Calculations on a Ga atom (bonded to 4 O; 3.88 Å from the defect) at an O vacancy (charge +2; the missing O was bonded to 2 Ga and 1 Zn; nearest metals Ga at 2.2 Å, Zn at 2.3 Å, Ga at 2.6 Å, Zn at 3.0 Å and Ga at 3.3 Å) in low-density amorphous structure of InGaZnO4 at 5.24 grams per cubic centimetre with DFT-r2SCAN (remark: not checked against measurements; a learned potential made the glass; the structure isn't a minimum in HSE06; includes a lasting rearrangement of the glass; without the cell's charged background, about 0.2 eV higher per unit of positive charge; with the core hole its sign may differ) yield a Ga 1s BE shift (initial state only) vs. mean Ga BE of the defect-free film of 0.32 eV and a change in the atom's initial-state Ga 1s binding energy on introducing the defect of -0.12 eV.